Simulation summary

Q: What does harmonic transition-state theory on optB88-vdW//rev-vdW-DF2 give for the step CH3CH2OH* → CH2CH2OH* + H* on p-cymene-precovered Ru(0001) (0.6 p-cymene/nm²) (1.59 nm² cell, cymene: p-cymene) (remark: the same calculation in rev-vdW-DF2 missed its lab check on clean surfaces' barriers; any barrier to entering the layer is left out)?
A: The log10 of the reaction probability per collision from the gas (300 °C, if the layer doesn't block it) is -3.3.